{"compound": "orthorhombic Pr(HPO₃)(H₂PO₂)·2H₂O", "space_group": "P2₁2₁2₁", "method": "r2SCAN+rVV10", "remark": "4f levels left out", "gap slope with pressure [meV/GPa]": 172, "calculated gap slope with log volume [eV]": -3.50, "calculated least direct gap slope with log volume [eV]": -3.26, "hydrostatic bulk modulus [GPa]": 20.3}
{"compound": "HfAuGa", "space_group": "F-43m", "method": "r²SCAN", "gap slope with pressure [meV/GPa]": 7.6, "calculated gap slope with log volume [eV]": -1.04, "calculated least direct gap slope with log volume [eV]": -0.65, "hydrostatic bulk modulus [GPa]": 137}
{"compound": "orthorhombic K₂Co₃S₄", "space_group": "Fmmm", "method": "r²SCAN", "gap slope with pressure [meV/GPa]": 12.2, "calculated gap slope with log volume [eV]": -0.32, "calculated least direct gap slope with log volume [eV]": -0.40, "log moment slope with log volume": 0.02, "hydrostatic bulk modulus [GPa]": 26.2}
{"compound": "elpasolite Rb₂KBiF₆", "method": "r²SCAN", "gap slope with pressure [meV/GPa]": 9.0, "calculated gap slope with log volume [eV]": -0.30, "calculated least direct gap slope with log volume [eV]": -0.47, "hydrostatic bulk modulus [GPa]": 33.2}
{"compound": "triclinic Cs₂PSe₅", "space_group": "P1̄", "method": "r2SCAN+rVV10", "gap slope with pressure [meV/GPa]": -129, "calculated gap slope with log volume [eV]": 1.78, "calculated least direct gap slope with log volume [eV]": 0.47, "hydrostatic bulk modulus [GPa]": 13.7}
{"compound": "tetragonal Mg₄MnTe₅", "space_group": "I4̄", "method": "r2SCAN+rVV10", "gap slope with pressure [meV/GPa]": -40.1, "calculated gap slope with log volume [eV]": 1.58, "calculated least direct gap slope with log volume [eV]": 1.58, "log moment slope with log volume": 0.04, "hydrostatic bulk modulus [GPa]": 39.5}
{"compound": "monoclinic C₄H₈N₂O₃", "space_group": "P2₁", "method": "r2SCAN+rVV10", "gap slope with pressure [meV/GPa]": 4.5, "calculated gap slope with log volume [eV]": -0.10, "calculated least direct gap slope with log volume [eV]": 0.04, "hydrostatic bulk modulus [GPa]": 23.1}
{"compound": "C13H14Cl2CoN2", "space_group": "P21/m", "method": "r2SCAN+rVV10", "gap slope with pressure [meV/GPa]": -45.7, "calculated gap slope with log volume [eV]": 0.55, "calculated least direct gap slope with log volume [eV]": 0.50, "log moment slope with log volume": 0.01, "hydrostatic bulk modulus [GPa]": 11.9}
{"compound": "orthorhombic lithium caesium sulphate", "space_group": "Pnma", "method": "r²SCAN", "gap slope with pressure [meV/GPa]": 173, "calculated gap slope with log volume [eV]": -5.02, "calculated least direct gap slope with log volume [eV]": -5.02, "hydrostatic bulk modulus [GPa]": 29.1}
{"compound": "Nb2Te4O13", "space_group": "P-1", "method": "r²SCAN", "gap slope with pressure [meV/GPa]": -53.7, "calculated gap slope with log volume [eV]": 2.32, "calculated least direct gap slope with log volume [eV]": 2.17, "hydrostatic bulk modulus [GPa]": 43.1}
{"compound": "K(H2SeO3)(HSeO3)", "space_group": "P21/c", "method": "r2SCAN+rVV10", "gap slope with pressure [meV/GPa]": -35.9, "calculated gap slope with log volume [eV]": 0.78, "calculated least direct gap slope with log volume [eV]": 0.51, "hydrostatic bulk modulus [GPa]": 21.8}
{"compound": "orthorhombic barium aluminum oxide", "space_group": "Pnma", "method": "r²SCAN", "gap slope with pressure [meV/GPa]": 33.7, "calculated gap slope with log volume [eV]": -4.28, "calculated least direct gap slope with log volume [eV]": -4.27, "hydrostatic bulk modulus [GPa]": 127}
{"compound": "Pb2ZrTiO6", "space_group": "P4mm", "method": "r²SCAN", "gap slope with pressure [meV/GPa]": -0.2, "calculated gap slope with log volume [eV]": 0.01, "hydrostatic bulk modulus [GPa]": 96.0, "observed": "PbZr0.5Ti0.5O3 (alloy): bulk modulus = 76 GPa (ceramic, sample possibly porous)"}
{"compound": "monoclinic SrCuInSe₃", "space_group": "P2₁/m", "method": "r2SCAN+rVV10", "gap slope with pressure [meV/GPa]": 94.0, "calculated gap slope with log volume [eV]": -4.75, "calculated least direct gap slope with log volume [eV]": -4.72, "hydrostatic bulk modulus [GPa]": 50.5}
{"compound": "monoclinic CsAg(NO₃)₂", "space_group": "C2/m", "method": "r²SCAN", "gap slope with pressure [meV/GPa]": 5.5, "calculated gap slope with log volume [eV]": -0.11, "calculated least direct gap slope with log volume [eV]": -0.08, "hydrostatic bulk modulus [GPa]": 20.6}
{"compound": "monoclinic K₂Cu₂ThS₄", "space_group": "C2/m", "method": "r²SCAN", "gap slope with pressure [meV/GPa]": -41.8, "calculated gap slope with log volume [eV]": 1.70, "calculated least direct gap slope with log volume [eV]": 1.70, "hydrostatic bulk modulus [GPa]": 40.7}
{"compound": "tetragonal CrSnMoO₆", "space_group": "P4₂nm", "method": "r2SCAN+U", "gap slope with pressure [meV/GPa]": -3.0, "calculated gap slope with log volume [eV]": 0.69, "log moment slope with log volume": 0.29, "hydrostatic bulk modulus [GPa]": 226}
{"compound": "perovskite dysprosium orthogallate", "method": "r²SCAN", "remark": "4f levels left out", "gap slope with pressure [meV/GPa]": 58.8, "calculated gap slope with log volume [eV]": -12.0, "calculated least direct gap slope with log volume [eV]": -12.0, "hydrostatic bulk modulus [GPa]": 205}
{"compound": "NaPF6·H2O", "space_group": "Pnna", "method": "r²SCAN", "gap slope with pressure [meV/GPa]": 32.2, "calculated gap slope with log volume [eV]": -0.39, "calculated least direct gap slope with log volume [eV]": -0.39, "hydrostatic bulk modulus [GPa]": 12.0}
{"compound": "Sr4Ni3O9", "space_group": "P321", "method": "r2SCAN+U", "gap slope with pressure [meV/GPa]": -5.0, "calculated gap slope with log volume [eV]": 0.61, "calculated least direct gap slope with log volume [eV]": 0.65, "log moment slope with log volume": 0.10, "hydrostatic bulk modulus [GPa]": 123}
{"compound": "C10H10Cl2N2", "space_group": "P-1", "method": "r2SCAN+rVV10", "gap slope with pressure [meV/GPa]": -108, "calculated gap slope with log volume [eV]": 1.11, "calculated least direct gap slope with log volume [eV]": 1.06, "hydrostatic bulk modulus [GPa]": 10.3}
{"compound": "orthorhombic cesium manganate(VI)", "space_group": "Pnma", "method": "r2SCAN+U", "gap slope with pressure [meV/GPa]": -16.6, "calculated gap slope with log volume [eV]": 0.43, "calculated least direct gap slope with log volume [eV]": 0.43, "log moment slope with log volume": 0.09, "hydrostatic bulk modulus [GPa]": 25.6}
{"compound": "orthorhombic rubidium pentafluoroantimonate(III)", "space_group": "Cmcm", "method": "r²SCAN", "gap slope with pressure [meV/GPa]": 54.1, "calculated gap slope with log volume [eV]": -1.20, "calculated least direct gap slope with log volume [eV]": -1.17, "hydrostatic bulk modulus [GPa]": 22.2}
{"compound": "β-germanium disulphide", "space_group": "P2₁/c", "method": "r2SCAN+rVV10", "gap slope with pressure [meV/GPa]": 25.3, "calculated gap slope with log volume [eV]": -0.32, "calculated least direct gap slope with log volume [eV]": -0.26, "hydrostatic bulk modulus [GPa]": 12.7, "observed": "GeS2 (amorphous): bulk modulus = 13.5 GPa"}